Computed values

amorphous SiO2 with 4.1 OH per nm², bis(1-dimethylamino-2-propoxo)copper adsorbed, 1.45 nm² cell by optB88-vdW//r2SCAN+rVV10 (remark: not checked against measurements; one patch of a glass that a learned potential made; the slab has a lower form) -> molecular adsorption energy (negative if bound) -2.25 eV
amorphous Al2O3 with 7.2 OH/nm², reaction MoCl5 → MoCl4* + Cl* at a full inhibitor layer of benzoic acid (bound by PhCOOH + OH* → C7H5O2* + H2O; 4.5 per nm²), less one molecule per cell,, 1.11 nm² supercell by rev-vdW-DF2//r2SCAN+rVV10 (remark: not checked against measurements; from a constrained structure, not a true saddle; one patch of a glass that a learned potential made; the slab has a lower form) -> TS energy relative to separated reactants 0.60 eV, Ea from the adsorbed state 1.30 eV, TS energy on the inhibited surface relative to that on the uninhibited surface, each at its best site 2.01 eV
bare Ru(0001), reaction MoO2Cl2 → MoOCl2* + O* at a full inhibitor layer of butanal (bound by butanal → C4H7O* + ½ H2; 3.8 per nm²), 1.57 nm² cell by optB88-vdW//r2SCAN+rVV10 (remark: not checked against measurements; a higher saddle may lie on the way; an unconfirmed saddle; the inhibitors move aside, over an unknown barrier) -> TS energy relative to separated reactants -1.22 eV, Ea from the adsorbed state 0.27 eV, TS energy on the inhibited surface relative to that on the uninhibited surface, each at its best site 1.25 eV
amorphous HfO2 with 6.7 OH/nm², reaction O-[C6H12BO2]* + Hf(NMe2)4 → O-Hf(NMe2)3* + [C6H12BO2]NMe2 (Hf(NMe2)4 = tetrakis(dimethylamido)hafnium) at a full inhibitor layer of pinacolborane (bound by HBpin + H* → BC6H12O2* + H2; 3.3 per nm²), less one molecule per cell,, 10 Pa gas pressure, 1.19 nm² cell by transition-state theory on r2SCAN+rVV10 (remark: not checked against measurements; from a constrained structure, not a true saddle; one patch of a glass that a learned potential made; the true top may be higher; with estimated vibrations) -> Ea(from adsorbed state, 250 °C) in the Arrhenius rate law 1.42 eV, log10 of the forward prefactor in s⁻¹ at 250 °C, with the adsorbed state as the initial state 7.5, lg(k/s⁻¹) for the reaction starting from the adsorbed state, 250 °C -6.1, log10(k_rev/s⁻¹) at 250 °C 8.1, log10 of the reaction probability at 250 °C -17.4
TiC (100), bare, reaction Ru(tmm)(CO)3 → Ru(tmm)(CO)2* + CO* (Ru(tmm)(CO)3 = tricarbonyl(trimethylenemethane)ruthenium), 1.21 nm² supercell by r2SCAN+rVV10 (remark: this method missed its lab check on barriers; a lower, reacted state exists) -> Ea from the adsorbed state 0.76 eV
Si(110), with one H on each top Si atom, reaction Si-H* + GeCl4 → Si-Cl* + GeHCl3, 1.25 nm² cell by r2SCAN+rVV10 -> dTS(Si–Cl) of the bond formed in the reaction 2.70 Å, dTS(Ge–H) of the bond formed in the reaction 1.76 Å, dTS(Si–H) of the bond cleaved in the reaction 1.67 Å, dTS(Ge–Cl) of the bond cleaved in the reaction 2.28 Å, TS imaginary frequency (lower bound) 163 cm-1, ZPE(TS) − ZPE(separated reactants) -0.01 eV
bare W(110), reaction Mo(C6H6)2 → C12H11Mo* + H* (by C-H scission) at a full inhibitor layer of aniline (bound by aniline → C6H6N* + ½ H2; 2.7 per nm²), less one molecule per cell,, 1.48 nm² cell, gas at 10 Pa by transition-state theory on rev-vdW-DF2//r2SCAN+rVV10 (remark: not checked against measurements; a spectator ligand has slipped on or left its metal; a structure isn't fully relaxed; an unconfirmed saddle; other bonds change too; with estimated vibrations) -> log10 of the reaction probability at 250 °C 0.0
bare TiN(100), reaction [C7H6O]* + Ru(tmm)(CO)3 → [C7H6O]Ru(tmm)(CO)2* + CO (Ru(tmm)(CO)3 = tricarbonyl(trimethylenemethane)ruthenium) at a full inhibitor layer of benzaldehyde (bound by benzaldehyde → benzaldehyde*; 2.2 per nm²), 1.78 nm² cell, gas at 10 Pa by transition-state theory on r2SCAN+rVV10 (remark: not checked against measurements; a higher saddle may lie on the way; an unconfirmed saddle; other bonds change too; with estimated vibrations) -> Ea(from adsorbed state, 250 °C) in the Arrhenius rate law 1.73 eV, log10 of the forward prefactor in s⁻¹ at 250 °C, with the adsorbed state as the initial state 13.1, lg(k/s⁻¹) for the reaction starting from the adsorbed state, 250 °C -3.6, log10 of the reaction probability at 250 °C -18.1
Ge(100)-(2×1) with two H per dimer, one on each dimer atom, reaction Ge-H* + Hf(NMe2)4 → Ge-Hf(NMe2)3* + HNMe2 (Hf(NMe2)4 = tetrakis(dimethylamido)hafnium), 1.28 nm² supercell by HSE06-D3(BJ)//r2SCAN+rVV10 (remark: r2SCAN+rVV10 missed its lab check on barriers) -> Ea from the adsorbed state 0.32 eV, TS energy relative to separated reactants -0.52 eV
clean (111) facet of Cu, reaction [C5H4N]* + Ru(chd)(CO)3 → [C5H4N]Ru(chd)(CO)2* + CO (Ru(chd)(CO)3 = tricarbonyl(1,3-cyclohexadiene)ruthenium) at a full inhibitor layer of pyridine (bound by pyridine → C5H4N* + ½ H2; 4.7 per nm²), 10 Pa gas pressure, 1.48 nm² cell by transition-state theory on optB88-vdW//r2SCAN+rVV10 (remark: not checked against measurements; a surface atom is drawn up, over an unknown barrier; from a constrained structure, not a true saddle; the final products' energy is unknown; with estimated vibrations) -> log10(r_net / s⁻¹) per site at 150 °C, competing reactions neglected -29.9, log10(r_net / s⁻¹) per site at 250 °C, competing reactions neglected -24.2, log10(r_net / s⁻¹) per site at 350 °C, competing reactions neglected -20.3
bare (010) surface plane of NiSi (Pnma indexing, shortest cell edge along b), reaction MoO2Cl2 → MoO2Cl2* (between the inhibitors) at a full inhibitor layer of butanethiol (bound by BuSH → C4H9S* + H*; 4.4 per nm²), less one molecule per cell,, 10 Pa gas pressure, 1.13 nm² cell by transition-state theory on r2SCAN+rVV10 (remark: not checked against measurements; from a constrained structure, not a true saddle; other bonds change too; the reference layer relaxed to a lower form; the slab has a lower form; the top may be a constrained point on the way into the layer; with estimated vibrations) -> log10(r_net / s⁻¹) per site at 250 °C, competing reactions neglected 2.0, log10(r_net / s⁻¹) per site at 400 °C, competing reactions neglected 1.5, log10(r_net / s⁻¹) per site at 550 °C, competing reactions neglected 1.1
NiAl (110), bare, reaction MoOCl4 → MoCl4* + O*, 10 Pa gas pressure, 0.92 nm² cell by transition-state theory on rev-vdW-DF2//r2SCAN+rVV10 (remark: this method missed its lab check on sticking probabilities; a higher saddle may lie on the way) -> Ea(from adsorbed state, 250 °C) in the Arrhenius rate law 0.48 eV, lg(k/s⁻¹) for the reaction starting from the adsorbed state, 250 °C 7.9, log10(k_rev/s⁻¹) at 250 °C 7.0, log10 of the site-normalized forward reaction rate in s⁻¹ at 250 °C, treating the reaction as irreversible 4.2
clean (0001) facet of Co, reaction [C4H10O3P]* + Ru(tmm)(CO)3 → [C4H10O3P]Ru(tmm)(CO)2* + CO (Ru(tmm)(CO)3 = tricarbonyl(trimethylenemethane)ruthenium) at a full inhibitor layer of butylphosphonic acid (bound by BuPO3H2 → PC4H10O3* + ½ H2; 5.4 per nm²), less one molecule per cell,, 10 Pa gas pressure, 1.47 nm² cell by transition-state theory on rev-vdW-DF2//r2SCAN+rVV10 (remark: not checked against measurements; an unconfirmed saddle; the top may be a constrained point on the way into the layer; with estimated vibrations) -> lg(k/s⁻¹) for the reaction starting from the adsorbed state, 250 °C -21.5
uncovered WC(0001) terminated by W, MoCl5 adsorbed on a full inhibitor layer of (dimethylamino)trimethylsilane (bound by SiMe3(NMe2) → SiC4H12N* + CH3*; 1.1 per nm²), 0.88 nm² supercell by transition-state theory on optB88-vdW//r2SCAN+rVV10 (remark: not checked against measurements; with estimated vibrations) -> Arrhenius activation energy Ea,des for desorption of the intact molecule, T = 400 °C 3.44 eV, log10 k_des (k_des in s⁻¹) for desorption of the intact molecule at 250 °C -14.1, log10 k_des (k_des in s⁻¹) for desorption of the intact molecule at 400 °C -6.7, log10 k_des (k_des in s⁻¹) for desorption of the intact molecule at 550 °C -2.0
bare TiSi2 (C54) (001), reaction Hf(NMe2)4 → C8H23HfN4* + H* (by C-H scission; Hf(NMe2)4 = tetrakis(dimethylamido)hafnium) at a full inhibitor layer of butylphosphonic acid (bound by BuPO3H2 → PC4H10O3* + H*; 3.8 per nm²), 10 Pa gas pressure, 1.57 nm² cell by transition-state theory on rev-vdW-DF2//r2SCAN+rVV10 (remark: not checked against measurements; an unconfirmed saddle; assumes that the H is carried off; the slab has a lower form; with estimated vibrations) -> log10(r_net / s⁻¹) per site at 150 °C, competing reactions neglected -18.6, log10(r_net / s⁻¹) per site at 250 °C, competing reactions neglected -16.5, log10(r_net / s⁻¹) per site at 350 °C, competing reactions neglected -15.0
OH-terminated a-WO3 (4.1 OH/nm²) as a model for tungsten native oxide, tetrakis(dimethylamido)hafnium adsorbed on a full inhibitor layer of butylphosphonic acid (bound by BuPO3H2 + OH* → PC4H10O3* + H2O; 1.4 per nm²), 1.46 nm² supercell by transition-state theory on HSE06-D3(BJ)//r2SCAN+rVV10 (remark: not checked against measurements; one patch of a glass that a learned potential made; with estimated vibrations) -> log10 k_des (k_des in s⁻¹) for desorption of the intact molecule at 150 °C 12.6
native oxide of molybdenum, modeled as amorphous MoO3 with 4.1 OH per nm², tricarbonyl(trimethylenemethane)ruthenium adsorbed on a full inhibitor layer of butanethiol (bound by BuSH + OH* → C4H9S* + H2O; 4.1 per nm²), 1.46 nm² supercell by transition-state theory on rev-vdW-DF2//r2SCAN+rVV10 (remark: not checked against measurements; one patch of a glass that a learned potential made; with estimated vibrations) -> Arrhenius activation energy Ea,des for desorption of the intact molecule, T = 250 °C 0.54 eV, log10 k_des (k_des in s⁻¹) for desorption of the intact molecule at 150 °C 11.1, log10 k_des (k_des in s⁻¹) for desorption of the intact molecule at 250 °C 12.4
AlN(0001), with NH2 on three in four of the top Al atoms and NH3 on the rest, carrying the product of N-H* + Ru(EtCp)(NC4H4) → N-Ru(EtCp)* + pyrrole, reaction Ru(EtCp)* + H2 → RuH* + EtCpH, 1.00 nm² cell, gas at 10 Pa by transition-state theory on rev-vdW-DF2//r2SCAN+rVV10 (remark: not checked against measurements; a higher saddle may lie on the way; the polar slab has an unscreened field; the precursor's own reaction is doubtful; with estimated vibrations) -> lg(k/s⁻¹) for the reaction starting from the adsorbed state, 250 °C -1.2
amorphous Si3N4 with 4.3×10¹⁴ cm⁻² NH2 and 4.3×10¹⁴ cm⁻² NH, reaction N-H* + Ni(dmap)2 → N-Ni(dmap)* + Hdmap (Ni(dmap)2 = bis(1-dimethylamino-2-propoxo)nickel), 2.33 nm² supercell by HSE06-D3(BJ)//r2SCAN+rVV10 (remark: not checked against measurements; a structure isn't fully relaxed; its edge-sharing tetrahedra may be unusually reactive; one patch of a glass that a learned potential made; the slab has a lower form) -> adsorbed-product state energy with respect to the isolated reactants -0.29 eV, desorption energy E_des of the gas-phase product 0.91 eV
w-CoO(0001) with a bridging OH density of 5.7 × 10¹⁴ cm⁻² (Co native oxide model), reaction O-H* + Ru(tmm)(CO)3 → O-Ru(CO)3(tmm·H)* (Ru(tmm)(CO)3 = tricarbonyl(trimethylenemethane)ruthenium) at a full inhibitor layer of ethanol (bound by EtOH + OH* → C2H5O* + H2O; 5.7 per nm²), less one molecule per cell,, 1.40 nm² supercell by rev-vdW-DF2//r2SCAN+rVV10 (remark: not checked against measurements; a higher saddle may lie on the way; from a constrained structure, not a true saddle; the constraint may raise the top; this method nearly closes the oxide's gap) -> TS energy relative to separated reactants 2.37 eV, Ea from the adsorbed state 2.66 eV, TS energy on the inhibited surface relative to that on the uninhibited surface, each at its best site 1.93 eV
Cu native-oxide surrogate, Cu2O(100) with 5.6 bridging OH per square nanometer, reaction [C2H5O]* + HfCl4 → Cl* + [C2H5O]HfCl3 at a full inhibitor layer of ethanol (bound by EtOH + OH* → C2H5O* + H2O; 5.6 per nm²), less one molecule per cell,, 1.43 nm² supercell by HSE06-D3(BJ)//r2SCAN+rVV10 (remark: not checked against measurements; from a constrained structure, not a true saddle; the top may be a constrained point on the way into the layer) -> TS energy relative to separated reactants -0.15 eV
(0001) facet of hexagonal La2O3 bearing 10.0 hydroxyl (OH) groups per square nanometer, bis(ethylcyclopentadienyl)ruthenium adsorbed on a full inhibitor layer of aniline (bound by aniline + OH* → C6H6N* + H2O; 3.3 per nm²), less one molecule per cell,, 1.20 nm² supercell by transition-state theory on r2SCAN+rVV10 (remark: not checked against measurements; the slab has a lower form; the surface has many forms, and lower ones may exist; with estimated vibrations) -> Arrhenius activation energy Ea,des for desorption of the intact molecule, T = 250 °C 0.83 eV, log10 of the desorption prefactor of the molecularly adsorbed species in s⁻¹ at 250 °C 18.2, log10 k_des (k_des in s⁻¹) for desorption of the intact molecule at 150 °C 8.3, log10 k_des (k_des in s⁻¹) for desorption of the intact molecule at 250 °C 10.2, log10 k_des (k_des in s⁻¹) for desorption of the intact molecule at 350 °C 11.5
Cl/Si0.5Ge0.5(100)-(2×1) (two Cl per dimer, one on each atom), SiCl4 adsorbed, 10 Pa gas pressure, 1.22 nm² cell by transition-state theory on HSE06-D3(BJ)//r2SCAN+rVV10 (remark: not checked against measurements; one random arrangement of the alloy) -> log10 of the equilibrium site occupancy (fraction of sites) by the intact molecule at 250 °C, neglecting reactions -9.0
distorted cubic TaN(100), bare, reaction HfCp2Cl2 → Hf(C5H5)Cl2* + C5H5* (HfCp2Cl2 = dichlorobis(cyclopentadienyl)hafnium), 1.54 nm² supercell by optB88-vdW//r2SCAN+rVV10 (remark: not checked against measurements; a structure isn't fully relaxed; its electronic state is in doubt; the ideal slab's distortion is peculiar to this cell) -> energy of the adsorbed products relative to the separated reactants, with surface annealing -2.72 eV